{"formula": "Ru5Rh", "sg": "P-6m2", "case": "(11-20) surface, 6.7 Å film", "xc": "HSE06", "calculated band gap [eV]": 0.0}
{"formula": "TaPt₂S₃Se₃", "sg": "Cm", "case": "atomically thin sheet, 2L", "xc": "LDA", "calculated band gap [eV]": 0.0}